DFT results

Formula & Space group & Method & Mass that the first step gives off as S [%] \\
\hline
rhombohedral In$_3$GaS$_4$ & R3m & r²SCAN & 17.7 \\